DFT results

[r2SCAN+rVV10] alpha-cristobalite SiO2 (101) surface carrying 4.9 × 10¹⁴ single silanols/cm², band of the Si-O stretch of OH bonded to Si (mixed with the motion of the slab's own bonds; bend of OH bonded to Si; the higher in wavenumber of 2 such; 2 modes per cell) at the reacting site after the step O-SiH2I* + H2O → O-SiH2(OH)* + HI (earlier: SiH2I2 binds at O-H and loses I as HI), cell area 1.6 nm² (remark: such values missed their lab check in r2SCAN+rVV10; the product may have lower forms): harmonic wavenumber of the band's lowest mode = 951 cm-1, harmonic wavenumber of the band's highest mode = 960 cm-1, harmonic wavenumber (as seen by a field normal to the surface) = 951 cm-1, harmonic wavenumber (as seen by a field parallel to the surface) = 957 cm-1
[r2SCAN+rVV10] β-Si3N4(0001) with 6.0 NH2 and 6.0 NH per nm², band of the Si-N stretch of NH2 bonded to Hf and Si (mixed with the motion of the slab's own bonds; symmetric Si-N stretch of N bonded to Hf and two Si; 5 modes per cell) at the reacting site after the step N-HfCl2(NH2)* + NH3 → N-HfCl(NH2)2* + HCl (earlier: HfCl4 binds at N-H and loses Cl as HCl, then NH3 replaces the grafted group's Cl with NH2, releasing HCl), 1.5 nm² cell (remark: such values missed their lab check in r2SCAN+rVV10; the product may have lower forms; less sure, as it couples to atoms that were held): harmonic wavenumber of the band's lowest mode = 770 cm-1, harmonic wavenumber of the band's highest mode = 846 cm-1, harmonic wavenumber (as seen by a field normal to the surface) = 840 cm-1, harmonic wavenumber (as seen by a field parallel to the surface) = 818 cm-1
[r2SCAN+rVV10] bare (10-10) facet of AlN, band of the antisymmetric C-H stretch of CH3 bonded to N (mixed with the C-H stretch of CH3 bonded to N; the 2nd highest in wavenumber of 3 such; 7 modes per cell) at the reacting site after the step Hf(NMe2)4 → Hf(NMe2)3* + NMe2*, cell area 0.9 nm² (remark: the product may have lower forms): harmonic wavenumber of the band's lowest mode = 2964 cm-1, harmonic wavenumber of the band's highest mode = 3061 cm-1, harmonic wavenumber (as seen by a field normal to the surface) = 3005 cm-1, harmonic wavenumber (as seen by a field parallel to the surface) = 2994 cm-1
[r2SCAN+rVV10] clean Ru(0001), band of the C-H stretch of CH bonded to two C and Ru (the lower in wavenumber of 2 such; 4 modes per cell) at the reacting site after the step RuCp2 → Ru(C5H5)* + C5H5*, cell area 1.0 nm² (remark: such values missed their lab check in r2SCAN+rVV10; the product may have lower forms): harmonic wavenumber of the band's lowest mode = 3140 cm-1, harmonic wavenumber of the band's highest mode = 3165 cm-1
[r2SCAN+rVV10] germanium (100)-(2×1) surface with one OH group and one hydrogen atom per dimer and the groups lined up on one side of the row, band of the N-C stretch of CH2 bonded to C and N (mixed with the C-C stretch of CH3 bonded to C; rock of CH3 bonded to C; 2 modes per cell) at the reacting site after the step O-H* + Hf(NEtMe)4 → O-Hf(NEtMe)3* + HNEtMe, cell area 1.3 nm² (remark: the product may have lower forms): harmonic wavenumber of the band's lowest mode = 888 cm-1, harmonic wavenumber of the band's highest mode = 893 cm-1
[r2SCAN+rVV10] OH-terminated Si(111) (one OH per surface Si atom), band of the Si-O stretch of OH bonded to Hf and Si (2 modes per cell) at the reacting site after the step O-H* + HfCl4 → O-HfCl3* + HCl, cell area 1.2 nm² (remark: an idealized termination; the product may have lower forms): harmonic wavenumber of the band's lowest mode = 707 cm-1, harmonic wavenumber of the band's highest mode = 733 cm-1, harmonic wavenumber (as seen by a field normal to the surface) = 730 cm-1, harmonic wavenumber (as seen by a field parallel to the surface) = 714 cm-1
[r2SCAN+rVV10] hydroxylated m-HfO2(-111) with 2.3 terminal and 2.3 bridging OH groups per nm², band of the rock of CH3 bonded to Si (mixed with the antisymmetric Si-C stretch of CH3 bonded to Si; the lower in wavenumber of 2 such; 2 modes per cell) at the reacting site after the step O-H* + SiMe3(NMe2) → O-SiMe3* + HNMe2, cell area 1.3 nm² (remark: such values missed their lab check in r2SCAN+rVV10; the product may have lower forms): harmonic wavenumber of the band's lowest mode = 745 cm-1, harmonic wavenumber of the band's highest mode = 754 cm-1
[r2SCAN+rVV10] clean Ir(111), band of the antisymmetric C-H stretch of CH3 bonded to Si (6 modes per cell) at the reacting site before the step Cl* + SiMe3* → SiMe3Cl (earlier: SiMe3Cl dissociates at its bond to Cl), cell area 1.0 nm² (remark: such values missed their lab check in r2SCAN+rVV10): harmonic wavenumber of the band's lowest mode = 3052 cm-1, harmonic wavenumber of the band's highest mode = 3070 cm-1
[r2SCAN+rVV10] hydroxylated hexagonal La2O3(0001), with 10.0 OH per nm², band of the umbrella of CH3 bonded to Si (3 modes per cell) at the reacting site after the step O-H* + SiMe3(NMe2) → O-SiMe3* + HNMe2, 1.2 nm² cell (remark: such values missed their lab check in r2SCAN+rVV10; one of several forms of this termination; the product may have lower forms): harmonic wavenumber of the band's lowest mode = 1253 cm-1, harmonic wavenumber of the band's highest mode = 1264 cm-1, harmonic wavenumber (as seen by a field normal to the surface) = 1263 cm-1, harmonic wavenumber (as seen by a field parallel to the surface) = 1254 cm-1
[r2SCAN+rVV10] bare Rh(111), band of the up-and-down vibration of H bonded to three Rh (mixed with the in-plane vibration of H bonded to three Rh; 3 modes per cell) at the reacting site before the step SiH3* → SiH2* + H* (earlier: SiH4 dissociates at its bond to H), 1.0 nm² cell (remark: such values missed their lab check in r2SCAN+rVV10; two H had left the Si atom beforehand, which the equation doesn't show): harmonic wavenumber of the band's lowest mode = 1221 cm-1, harmonic wavenumber of the band's highest mode = 1249 cm-1
[r2SCAN+rVV10] hydroxylated MgO(111), with 13.1 bridging OH per nm², band of the rock of CH3 bonded to N (the 2nd highest in wavenumber of 3 such; 3 modes per cell) at the reacting site after the step O-H* + Hf(NMe2)4 → O-Hf(NMe2)3* + HNMe2, cell area 0.9 nm² (remark: such values missed their lab check in r2SCAN+rVV10; the product may have lower forms): harmonic wavenumber of the band's lowest mode = 1144 cm-1, harmonic wavenumber of the band's highest mode = 1150 cm-1
[r2SCAN+rVV10] clean Al(111), band of the Al-Cl stretch of Cl bonded to Al and Mo (mixed with the antisymmetric Mo-Cl stretch of Cl bonded to Al and Mo; Al-Mo stretch of Mo bonded to four Al and four Cl; 3 modes per cell) at the reacting site before the step MoCl4* → MoCl3* + Cl* (earlier: MoCl5 dissociates at its bond to Cl), cell area 1.1 nm² (remark: such values missed their lab check in r2SCAN+rVV10): harmonic wavenumber of the band's lowest mode = 324 cm-1, harmonic wavenumber of the band's highest mode = 334 cm-1
[r2SCAN+rVV10] hydroxylated bixbyite Y2O3(111), with 3.1 bridging OH per nm², band of the rock of CH3 bonded to Si (the highest in wavenumber of 3 such; 3 modes per cell) at the reacting site after the step O-H* + SiMe3(NMe2) → O-SiMe3* + HNMe2, 1.9 nm² cell (remark: such values missed their lab check in r2SCAN+rVV10; the product may have lower forms): harmonic wavenumber of the band's lowest mode = 822 cm-1, harmonic wavenumber of the band's highest mode = 848 cm-1
[r2SCAN+rVV10] clean Mo(110), band of the umbrella of CH3 bonded to C (the higher in wavenumber of 2 such; 2 modes per cell) at the reacting site after the step Ru(dmbd)(CO)3 → Ru(dmbd)(CO)2* + CO* (dmbd = 2,3-dimethylbutadiene), cell area 1.1 nm² (remark: such values missed their lab check in r2SCAN+rVV10; the product may have lower forms): harmonic wavenumber of the band's lowest mode = 1392 cm-1, harmonic wavenumber of the band's highest mode = 1397 cm-1
[r2SCAN+rVV10] bare (110) facet of InP, band of the rock of CH3 bonded to Si (mixed with the antisymmetric Si-C stretch of CH3 bonded to Si; the 4th highest in wavenumber of 4 such; 2 modes per cell) at the reacting site after the step SiMe3(NMe2) → SiMe3* + NMe2*, cell area 1.5 nm² (remark: the product may have lower forms): harmonic wavenumber of the band's lowest mode = 683 cm-1, harmonic wavenumber of the band's highest mode = 709 cm-1
[r2SCAN+rVV10] 4H-SiC(0001), with one H on each top Si atom, band of the bend of SiH bonded to three C (10 modes per cell) at the reacting site before the step Si-H* + Hf(NMe2)4 → Si-Hf(NMe2)3* + HNMe2, 1.0 nm² cell: harmonic wavenumber of the band's lowest mode = 775 cm-1, harmonic wavenumber of the band's highest mode = 808 cm-1
[r2SCAN+rVV10] hydroxylated α-Al2O3(0001) (15.3 bridging OH/nm²), band of the umbrella of CH3 bonded to Al (the higher in wavenumber of 2 such; 4 modes per cell) at the reacting site after the step O-SiMe3* + Al2Me6 → O-Al2Me5* + SiMe4 (earlier: SiMe3(NMe2) binds at O-H and loses NMe2 as HNMe2), cell area 1.4 nm² (remark: such values missed their lab check in r2SCAN+rVV10; the product may have lower forms): harmonic wavenumber of the band's lowest mode = 1193 cm-1, harmonic wavenumber of the band's highest mode = 1230 cm-1, harmonic wavenumber (as seen by a field normal to the surface) = 1216 cm-1, harmonic wavenumber (as seen by a field parallel to the surface) = 1197 cm-1
[r2SCAN+rVV10] clean W(110), band of the skeletal bend at C bonded to Mo and O (mixed with the skeletal bend at Mo bonded to five C and four W; 4 modes per cell) at the reacting site after the step Mo(CO)6 → Mo(CO)5* + CO*, cell area 1.1 nm² (remark: such values missed their lab check in r2SCAN+rVV10; the product may have lower forms): harmonic wavenumber of the band's lowest mode = 458 cm-1, harmonic wavenumber of the band's highest mode = 522 cm-1